Simulation summary

r2SCAN+rVV10 run on InNbS2 (P-6m2) finished: density = 5.53 g/cm³, energy above competing phases = -29 meV/atom, cohesive energy = 4.95 eV/atom, states at Fermi level = 0.35 per eV per atom